Computed values

Ga$_{2}$Ni$_{4}$YCa$_{2}$ in No. 12 was studied in r2SCAN meta-GGA (remark: metallic, and in good metals electrons carry most of the heat), where its bulk over shear modulus equals 2.74, its longitudinal sound speed equals 4.60 km/s, its transverse sound speed equals 2.28 km/s, its mean sound speed equals 2.56 km/s, its Debye temperature equals 291 K and its minimum lattice thermal conductivity equals 0.74 W/(m K).

Within r2SCAN meta-GGA, Cr$_{3}$Mo$_{4}$ in No. 139 (remark: metallic, and in good metals electrons carry most of the heat) is found to have a bulk over shear modulus of 1.58, a longitudinal sound speed of 6.12 km/s, a transverse sound speed of 3.59 km/s, a mean sound speed of 3.98 km/s, a Debye temperature of 487 K and a minimum lattice thermal conductivity of 1.2 W/(m K).

PdBa$_{2}$P$_{3}$ in No. 14 was studied in r²SCAN+rVV10 (remark: metallic, and in good metals electrons carry most of the heat), where its bulk over shear modulus equals 1.93, its longitudinal sound speed equals 4.34 km/s, its transverse sound speed equals 2.40 km/s, its mean sound speed equals 2.68 km/s, its Debye temperature equals 273 K and its minimum lattice thermal conductivity equals 0.60 W/(m K).

Within r2SCAN meta-GGA, Al$_{8}$CoY$_{2}$ in No. 123 (remark: metallic, and in good metals electrons carry most of the heat) is found to have a bulk over shear modulus of 1.22, a longitudinal sound speed of 7.11 km/s, a transverse sound speed of 4.45 km/s, a mean sound speed of 4.90 km/s, a Debye temperature of 559 K and a minimum lattice thermal conductivity of 1.3 W/(m K).

GaCa$_{3}$As$_{3}$ in No. 62 was studied in r2SCAN meta-GGA, where its bulk over shear modulus equals 1.53, its longitudinal sound speed equals 4.82 km/s, its transverse sound speed equals 2.85 km/s, its mean sound speed equals 3.15 km/s, its Debye temperature equals 323 K and its minimum lattice thermal conductivity equals 0.69 W/(m K).

Within r²SCAN+U, Ho2NiB4O10 in P21/c is found to have a bulk over shear modulus of 1.65, a longitudinal sound speed of 7.73 km/s, a transverse sound speed of 4.47 km/s, a mean sound speed of 4.97 km/s, a Debye temperature of 713 K and a minimum lattice thermal conductivity of 2.2 W/(m K).

Within r2SCAN meta-GGA, Ga$_{2}$La$_{2}$Ge in No. 63 (remark: metallic, and in good metals electrons carry most of the heat) is found to have a bulk over shear modulus of 1.51, a longitudinal sound speed of 4.48 km/s, a transverse sound speed of 2.66 km/s, a mean sound speed of 2.94 km/s, a Debye temperature of 299 K and a minimum lattice thermal conductivity of 0.64 W/(m K).

Y2ZrGa2 in P4/mbm was studied in r2SCAN meta-GGA (remark: metallic, and in good metals electrons carry most of the heat), where its bulk over shear modulus equals 1.64, its longitudinal sound speed equals 4.96 km/s, its transverse sound speed equals 2.87 km/s, its mean sound speed equals 3.19 km/s, its Debye temperature equals 331 K and its minimum lattice thermal conductivity equals 0.72 W/(m K).